DFT results

| Formula | Symmetry | System | Functional | Remark | Result |
|---|---|---|---|---|---|
| Ir | Fm-3m | suspended (111)-oriented film, 1.78 nm in thickness,, 8-atomic-layer slab, ordered O adsorption on the top side at a coverage of 7.8 × 10¹⁴ atoms/cm², conduction along [10-1] at 300 K | PBEsol on rescaled r²SCAN geometries | not checked against measurements | Sharvin conductance per width G_Sh/W at a Fermi-level offset of -0.2 eV 33.1 G₀/nm; Sharvin conductance per width G_Sh/W at a Fermi-level offset of -0.1 eV 32.2 G₀/nm; Sharvin conductance per width G_Sh/W at a Fermi-level offset of +0.1 eV 31.6 G₀/nm; Sharvin conductance per width G_Sh/W at a Fermi-level offset of +0.2 eV 31.3 G₀/nm |
| amorphous InGaZnO4 (cooled at 3 K/ps) | - | O atom (bonded to 3 Ga; 3.74 Å from the defect) at an O vacancy holding two H (charge 0; as two H on metals; the missing O was bonded to 1 In, 1 Ga and 2 Zn; nearest metals Ga at 1.9 Å, Zn at 2.2 Å, In at 2.4 Å, Zn at 2.5 Å and Ga at 3.5 Å) | LAK on r²SCAN geometries | such values missed their lab check; a learned potential made the glass | NQCC C_Q for ¹⁷O 3.77 MHz |